Simulation summary

Ba₂Br₅ [Ibam] / HSE06 / atomic volume 33 Å^3/atom
ScAlN2 [P4/mmm], +2.4% biaxial strain in the (001) plane / r2SCAN / atomic volume 10 Å^3/atom
Zr2Nb2SnGe [Cmcm] / PBEsol / atomic volume 19 Å^3/atom
In₅GaAsPSb₄ [Cm] / PBEsol / atomic volume 31 Å^3/atom
Cs₂MnCl₄Br₂ [I4/mmm] / r2SCAN / atomic volume 32 Å^3/atom
La₂Ag₃AuSi₄ [C222], external pressure of 1.5 GPa / PET-MAD-S 1.6 (machine-learned potential) / atomic volume 19 Å^3/atom
ordered Ga₁.₅Al₀.₅NP [Cm] / HSE06 / atomic volume 15 Å^3/atom
SrCu₂Te₂ [I4/mmm], +1.2% [100] uniaxial strain / BLYP / atomic volume 27 Å^3/atom
ordered Mg₀.₅Cd₀.₅B₂C₂ [P2/m] / PET-OMat-S (machine-learned potential) / atomic volume 10 Å^3/atom
MoAl₂ [P4/mmm] / EAM (force field) / atomic volume 22 Å^3/atom
B₆NP₅ [Pmm2] / PET-OMat-S (machine-learned potential) / atomic volume 11 Å^3/atom
ordered ZnS₀.₅Se₀.₅ [I-42d] / MACE-MPA-0 (machine-learned potential) / atomic volume 22 Å^3/atom
MoFe₄ [Fmmm] / r2SCAN (remark: doubtful) / atomic volume 12 Å^3/atom
Ti2Al [P63/mmc] / PET-OMAD-S (machine-learned potential) / atomic volume 16 Å^3/atom
N [P6₃/mmc] / r2SCAN+D3(BJ) (remark: doubtful: two programs disagree under rVV10) / atomic volume 22 Å^3/atom
La3FeSb [P4mm] / HSE06 / atomic volume 29 Å^3/atom